When *NH3 → *NH2 + *H on (CH3)3CN*-precovered Mo(321), 3.0 (CH3)3CN* nm⁻² (1.67 nm² cell) is calculated with RPBE//rev-vdW-DF2 (remark: the layer has a lower arrangement that the search missed; counts from the reactant's rearranged layer; the top may be too high, as its layer is in a higher form than the reactant's; the search may have missed a lower arrangement of the layer; any barrier to entering the layer is left out), the transition-state energy relative to the gas-phase reactant is 0.91 eV.